DFT results

## the gas-phase dissociation WCp2H → WCp2 + H
r2SCAN-D4//ωB97X-D3(BJ) results
remark: not checked against measurements
bond dissociation energy (BDE) at 0 K: 3.03 eV

## gas-phase dissociation SiCl3(OtBu) → SiCl3 + OtBu
B2GP-PLYP-D3(BJ)//ωB97X-D3(BJ) results
remark: not checked against measurements
bond dissociation energy (BDE) at 0 K: 5.13 eV

## the gas-phase dissociation WCl3(OH) → WCl3 + OH
r2SCAN-D4//ωB97X-D3(BJ) results
remark: not checked against measurements
bond dissociation energy (BDE) at 0 K: 4.23 eV

## I atom loss from gaseous CHFBrI to form CHFBr
ωB97M-V//ωB97X-D3(BJ) results
remark: not checked against measurements
bond dissociation energy (BDE) at 0 K: 2.04 eV

## gas-phase dissociation GaMe(vinyl) → Ga(vinyl) + CH3
PBE0-D3(BJ)//ωB97X-D3(BJ) results
remark: not checked against measurements
bond dissociation energy (BDE) at 0 K: 1.43 eV

## gas-phase dissociation MoCp(NO) → Mo(NO) + Cp
r2SCAN-D4//ωB97X-D3(BJ) results
remark: not checked against measurements; a ground state's spin is unsure
bond dissociation energy (BDE) at 0 K: 3.41 eV

## Br atom loss from gaseous COBr to form CO
CCSD(T)//ωB97X-D3(BJ) results
remark: not checked against measurements
bond dissociation energy (BDE) at 0 K: -0.17 eV

## the gas-phase dissociation InH2(NHtBu) → InH(NHtBu) + H
PBE0-D3(BJ)//ωB97X-D3(BJ) results
remark: not checked against measurements
bond dissociation energy (BDE) at 0 K: 2.91 eV

## bond scission in a free ZrCl₂(OH)₂ molecule to form ZrCl₂(OH) and OH
CCSD(T)//ωB97X-D3(BJ) results
remark: not checked against measurements
bond dissociation energy (BDE) at 0 K: 5.44 eV

## the gas-phase dissociation ScCl2(SMe) → ScCl(SMe) + Cl
r2SCAN-D4//ωB97X-D3(BJ) results
remark: not checked against measurements
bond dissociation energy (BDE) at 0 K: 5.40 eV

## O atom loss from gaseous ClO₃F to form ClO₂F
r2SCAN-D4//ωB97X-D3(BJ) results
remark: not checked against measurements
bond dissociation energy (BDE) at 0 K: 2.33 eV

## the gas-phase dissociation PdOBr → PdO + Br
ωB97M-V//ωB97X-D3(BJ) results
remark: not checked against measurements; unsure, as CCSD(T) disagrees
bond dissociation energy (BDE) at 0 K: 2.26 eV

## gas-phase dissociation ScCl2(OEt) → ScCl(OEt) + Cl
CCSD(T)//ωB97X-D3(BJ) results
remark: not checked against measurements
bond dissociation energy (BDE) at 0 K: 5.32 eV

## Br atom loss from gaseous AlBrI to form AlI
PBE0-D3(BJ)//ωB97X-D3(BJ) results
remark: not checked against measurements
bond dissociation energy (BDE) at 0 K: 2.56 eV

## the gas-phase dissociation MoCl5(NH2) → MoCl4(NH2) + Cl
r2SCAN-D4//ωB97X-D3(BJ) results
remark: not checked against measurements
bond dissociation energy (BDE) at 0 K: 1.43 eV

## I atom loss from gaseous AsOI to form AsO
r2SCAN-D4//ωB97X-D3(BJ) results
remark: not checked against measurements
bond dissociation energy (BDE) at 0 K: 2.34 eV